Formula & Symmetry & Functional & Result \\
\hline
AuZnGa$_4$ & P222 & DFT-r2SCAN & resistivity–mean free path product along the worst axis 15.2 ×10⁻¹⁶ Ω m² \\
Sc$_5$Zr & P$\bar{6}$2m & DFT-r2SCAN & resistivity–mean free path product along the worst axis 36.3 ×10⁻¹⁶ Ω m²; spin polarization P of the electric current -13 % \\